Calculated properties

crystal, space group, method, result
Sm₂Fe₂O₃Se₂, "I4/mmm, #139", r2SCAN meta-GGA, average Bader charge of Sm 2.12 e; average Bader charge of Fe 1.14 e; average Bader charge of O -1.37 e; average Bader charge of Se -1.21 e
Sr₂Y₂Ge₂O, "I4/mmm, #139", r2SCAN meta-GGA, average Bader charge of Sr 1.37 e; average Bader charge of Y 1.69 e; average Bader charge of Ge -2.29 e; average Bader charge of O -1.53 e
LaScSb₂, "R3̄m, #166", r²SCAN+rVV10, average Bader charge of La 1.55 e; average Bader charge of Sc 1.60 e; average Bader charge of Sb -1.57 e
Hf₂TaIr, "P4/mmm, #123", r2SCAN meta-GGA, average Bader charge of Hf 1.29 e; average Bader charge of Ta -0.71 e; average Bader charge of Ir -1.87 e